Computed values

| Formula | System | Functional | Remark | Result |
|---|---|---|---|---|
| perovskite SrHfO3 supercell of 8 formula units with 1 Sr removed and 2 H added interstitially | lowest arrangement found, stress-free, space group Pm, pseudocubic axes a ≤ b ≤ c | DFT-PBEsol | not checked against measurements; includes local shifts around the defects | average polar shift of Hf in the a direction 0.050 Å; mean Hf polar displacement ⟨ub⟩ 0.000 Å; average Hf polar off-centering along c 0.011 Å; ionic polarization P_ion (nominal charges) 6.7 μC/cm2 |
| diamond cubic elemental silicon | pair made of a substitutional Sn atom and F in an interstitial position, charge 0, spin 1/2, about Cs symmetry, nucleus: Si with 3 Si at 2.33 Å and 1 Sn at 2.51 Å, 2.51 Å from the atom with the most spin | DFT-HSE06 | this charge is never the stable one; probably depends on the cell's size; the isotropic part lacks core polarization | isotropic hyperfine constant a(²⁹Si) -42.8 MHz; silicon-29 dipolar hyperfine coupling constant (A∥ − A_iso)/2 -3.44 MHz |
| bare (100)-oriented MgO surface | one impact of a neutral 35 eV Ar atom, incident along the normal, on a line that passes 1.09 Å from O at the top and 1.11 Å from Mg at the top, slab at 0 K, depths below the host's highest atom, negative above it | r2SCAN molecular dynamics | the total energy wasn't well conserved; one trajectory, not a mean | kinetic energy of the projectile at t = 0.7 fs 35.04 eV; kinetic energy of the projectile at t = 5.5 fs 35.06 eV; kinetic energy of the projectile at t = 10.4 fs 34.93 eV; kinetic energy of the projectile at t = 15.2 fs 33.75 eV; kinetic energy of the projectile at t = 20.3 fs 27.40 eV; kinetic energy of the projectile at t = 24.6 fs 15.66 eV |
| regular Zn-O bond near the a-Al2O3/a-InGa3Zn2O8 interface | 0.5 Å into the amorphous InGa3Zn2O8 from interface 2, total charge 0, reaction: Zn-O + H2 → Zn-H + H-O | DFT-r2SCAN | one path at one site in one model; the H2 is bound to the site; the start is hardly a minimum; not checked against measurements | energy barrier from the initial state to the transition state 0.00 eV; reaction energy -0.15 eV |